Simulation summary

Formula & Space group & System & Theory & Remark & Result \\
\hline
Ge$_{2}$In$_{2}$S$_{7}$ & Fd$\bar{3}$m & - & SevenNet-0 (machine-learned potential) & - & speed of sound (longitudinal, polycrystalline) 5.028 km/s; transverse wave speed c$_{T}$ in a polycrystalline solid 2.100 km/s; Debye temperature from elastic wave velocities 257.2 K \\
PdSe & P6$_{3}$/mmc & - & r2SCAN meta-GGA & - & DOS within ~0.2 eV of E$_{F}$ 0.495 states/eV per atom; avg. Fermi velocity v$_{F}$ 4.472 10⁵ m/s; modulus of rigidity (Hill average) 9.36 GPa; Young's modulus (Voigt–Reuss–Hill average) 27.39 GPa; stiffness matrix element C11 133.8 GPa; stiffness matrix element C12 128.2 GPa \\
Ag$_{6}$BiO$_{8}$Sb & R3 & - & revTPSS & - & DOS within ~0.4 eV of E$_{F}$ 0.378 states/eV per atom \\
O$_{8}$S$_{2}$ScTl & P$\bar{3}$m1 & - & DD-RSH-CAM & - & calculated minimum direct energy gap 8.971 eV \\
C17H10N5O8Se4 & P-1 & - & HSE12s & - & calculated band gap 0.98 eV \\
Zr2NbS3Te3 & P3m1 & - & PBEsol+DMFT & - & largest long-lived d-shell local moment in the paramagnetic state 0.340 μB; maximum equal-time d-shell moment 1.763 μB; quasiparticle mass renormalisation 1.153 \\
TiTe3Se & Ama2 & - & r2SCAN meta-GGA & - & DOS within ~0.2 eV of E$_{F}$ 0.240 states/eV per atom; modulus of rigidity (Hill average) 23.64 GPa; Young's modulus (Voigt–Reuss–Hill average) 56.75 GPa; Poisson's ratio ν$_{H}$ in the Hill approximation 0.200; speed of sound (longitudinal, polycrystalline) 3.253 km/s; transverse wave speed c$_{T}$ in a polycrystalline solid 1.991 km/s \\
LaNaO$_{6}$Zr$_{2}$ & P4/mmm & - & DFT (PBEsol) & - & atomic volume 13.8 Å³/atom \\
Ti4Te5S3 & Cm & on the lattice of Hf4Te5S3 & DFT-LDA & doubtful: the average over energy may be far from the value at the Fermi level itself, and can even change the other way & DOS within ~0.4 eV of E$_{F}$ 0.513 states/eV per atom \\
In$_{4}$S$_{3}$Si & Pmmm & - & r2SCAN meta-GGA & doubtful & E − E(I4/mmm ordering) 8.096 meV atom⁻¹ \\
Ni$_{3}$O$_{8}$SbZn$_{2}$ & R$\bar{3}$m & - & PET-OMat-S (machine-learned potential) & not the ground state & modulus of rigidity (Hill average) 61.92 GPa; Young's modulus (Voigt–Reuss–Hill average) 163.0 GPa; stiffness matrix element C11 230.2 GPa; stiffness matrix element C12 111.6 GPa; stiffness matrix element C13 92.29 GPa; stiffness matrix element C33 280.9 GPa \\
beta-PbO2 & P42/mnm & +3% biaxial strain in the (001) plane, other dimensions held & r2SCAN meta-GGA & - & energy relative to the unstrained structure 18.04 meV atom⁻¹; mean biaxial stress (tension positive) 6.579 GPa \\
2H-LiTaS2 & P63/mmc & -1% uniaxial strain along [1-100] & DFT (PBEsol) & doubtful & average electron effective mass 0.45 m0 \\
GeLa$_{2}$Sn$_{2}$ & Cmcm & - & r2SCAN meta-GGA & - & calculated density 6.632 g/cc; mean nearest-neighbour distance 3.027 angstrom; lattice constant a 4.253 angstrom; b lattice parameter 30.04 angstrom; unit-cell parameter c 4.607 angstrom; avg. NN distance at the Sn site (3 neighbors) 2.890 angstrom \\
Ag$_{2}$Au$_{4}$Bi$_{3}$ & C2/m & - & PET-OMAD-S (machine-learned potential) & - & atomic volume 21.4 Å³/atom \\
CoGeIrMo & F$\bar{4}$3m & - & r2SCAN meta-GGA & - & bulk modulus B$_{0}$ 268 GPa \\